DFT results

At the r²SCAN+D4 level, AgRhTe4 (P2/m) (no spin) shows an average volume per atom of 26.4 Å³/atom.